Calculated properties

| compound | space group | case | theory | remark | result |
|---|---|---|---|---|---|
| rearranged form of fluorinated α-Al2O3(1-102), with terminal F and bridging F, after adsorbing 4.9 HF per nm² | - | reaction HF(g) → HF(surface, split or whole), 1.22 nm² cell | rev-vdW-DF2//r2SCAN+rVV10 | not checked against measurements; a rebuilt layer, which a real surface needn't reach | mean reaction energy (from zero up to this coverage) -1.28 eV; mean reaction energy (from 3.3 per nm² up to this coverage) -0.95 eV |
| breaking of the In-N bond in a cluster model of InN, In(OH)F(H<sub>2</sub>O)-NHIn(OH)<sub>2</sub>(H<sub>2</sub>O), on reaction with HF<sub>2</sub>⁻ in the aqueous phase | - | 3 further explicit waters, etchant at 1 mol/L, a path on which the metal first binds the new group | PBE0-D3(BJ)/SMD//B3LYP-D4 | this method missed its lab check; includes the metal's uptake of water; the metal may hold too few waters; forms with a further bridge, which can be much lower, were left out | Gibbs energy of the product complex relative to the separated reactants (25 °C) -49.6 kJ/mol |
| clean (110) surface of InP | - | C atom (bonded to 3 H and Si; one of 2 alike) of intact adsorbed SiMe2(NMe2)2, coverage 0.68 per nm² | r2SCAN ΔSCF on r2SCAN+rVV10 geometries | not checked against measurements | core-level C 1s binding-energy shift (relative to C bonded to 3 H and Si in gaseous SiMe2(NMe2)2) -0.10 eV; initial-state part of the C 1s shift (relative to C bonded to 3 H and Si in gaseous SiMe2(NMe2)2) 1.13 eV; final-state (screening) part of the C 1s shift (relative to C bonded to 3 H and Si in gaseous SiMe2(NMe2)2) -1.23 eV |
| bixbyite indium oxide | Ia-3, #206 | Si-for-O substitution, charge +4, Si relaxed off the site, like an interstitial beside a vacancy, no free-carrier scattering, 1e20 defects/cm³ | r2SCAN + T-matrix and Boltzmann transport | this method missed its lab check on dopants that give free carriers; the defect's scattering is probably a little low | mean phonon-defect scattering rate (0.5 THz) 1.4 ns⁻¹; mean phonon-defect scattering rate (1 THz) 35 ns⁻¹; mean phonon-defect scattering rate (1.5 THz) 300 ns⁻¹; mean phonon-defect scattering rate (2 THz) 270 ns⁻¹; mean phonon-defect scattering rate (3 THz) 210 ns⁻¹; mean phonon-defect scattering rate (4 THz) 180 ns⁻¹ |
| β-Si3N4(0001) with 6.0 NH2 and 6.0 NH per nm² | - | band of the Si-N stretch of NH2 bonded to Si (2 modes per cell) at the reacting site before the step N-H* + SiMe2(NMe2)2 → N-SiMe(NMe2)2* + CH4, 1.5 nm² cell | r2SCAN+rVV10 | not checked against measurements | infrared intensity (per cell, field normal to the surface) 44 km/mol |
| hydroxylated monoclinic ZrO2(001), with 7.5 bridging OH per nm², after replacing 0.9 OH per nm² by Cl | - | reaction OH(surface) + 1/2 Cl2(g) → Cl(surface) + 1/2 O2(g) + 1/2 H2(g), 1.07 nm² cell | HSE06//r2SCAN+rVV10 | not checked against measurements | mean reaction energy (from zero up to this coverage) 1.63 eV |
| Ga-on-Hf substitutional defect near the amorphous HfO<sub>2</sub>/amorphous InGaZn<sub>4</sub>O<sub>7</sub> heterointerface | - | 2.1 Å into the amorphous HfO2 from interface 2, at a site bonded to 8 O | r2SCAN | one site in one model; involves a charge at which the stack's own anions bond to each other; the same calculation in HSE06 missed its lab check | effective correlation energy U (charge +1) 1.02 eV; effective correlation energy U (charge 0) -0.69 eV |
| free-standing (010) slab of polar orthorhombic (Pca21) Hf<sub>0.5</sub>Zr<sub>0.5</sub>O<sub>2</sub> with 6 cation layers | - | polar axis c, Hf and Zr in alternate planes, 2×1 cell, bare, doped with 1 Ti for Hf per 53 Å² cell, dopants in the second cation layer | r2SCAN+rVV10 | this method missed its lab check | segregation energy from the film's middle (negative if favorable) -0.364 eV per Ti |